According to r2SCAN, monoclinic Li-Sm-Hg compound Li8Sm3Hg5 in #5 has a volumetric mass density of 7.56 g cm⁻³ and an electronic DOS g(E_F) of 0.503 per eV per atom. According to r2SCAN, K3Al2F9 in R3m has a V/N of 14.2 Å³ per atom. At the r2SCAN+rVV10 level, orthorhombic barium copper telluride BaCu2Te2 in #62 shows a volumetric mass density of 6.81 g cm⁻³, an energy above the convex hull of competing phases of 16 meV/atom and a cohesive energy per atom of 3.97 eV/atom. According to a fit to the RPA's screening (on r2SCAN's bands), Mg4CdS5 in I-4 has a screening wavenumber of 1.21 Å⁻¹. According to r2SCAN+rVV10, orthorhombic cesium mercury selenide Cs2HgSe2 in #55 has a volumetric mass density of 5.19 g cm⁻³, an energy above the convex hull of competing phases of -37 meV/atom and a cohesive energy per atom of 2.59 eV/atom. At the HSE06 level, monoclinic cesium beryllium iridium fluoride CsBeIrF6 in #11 shows a calculated smallest direct gap of 3.88 eV. According to r2SCAN+rVV10, monoclinic Mn2CrGe2N5 in #4 has a magnetization M of 0.00 Bohr magnetons per atom. According to r2SCAN, monoclinic potassium rhodium fluoride KRhF7 in #12 has a maximum on-site magnetic moment of 1.05 μ_B, a μ_0M_s of 0.26 T and a min(E_non-FM) − E_FM of 0.0 meV per magnetic atom. According to vdW-DF-cx, rhombohedral La2GeBr2 in #166 has a V/N of 33.0 Å³ per atom. At the r2SCAN level, rhombohedral calcium gold ruthenium oxide Ca3AuRuO6 in #167 shows a V/N of 12.8 Å³ per atom. At the r2SCAN level, monoclinic lithium zinc vanadium oxide LiZnVO4 in #7 shows an enthalpy of formation of -2.29 eV/atom. At the PBE level, cubic Sc-Bi compound Sc3Bi in #221 shows a V/N of 24.0 Å³ per atom. According to r2SCAN, tetragonal iron zinc indium hydride Fe6ZnInH2 in #123 has a magnetization M of 1.48 Bohr magnetons per atom. According to r2SCAN+rVV10, tetragonal lanthanum nickel carbide La2Ni5C3 in #127 has an enthalpy of formation of -0.33 eV/atom. According to PBE, Hf3Pt15Sn2 in P4/mmm has an enthalpy of formation of -0.80 eV/atom. At the r2SCAN level, hexagonal lutetium rhodium germanide Lu2Rh3Ge in #194 shows a magnetization M of 0.00 Bohr magnetons per atom.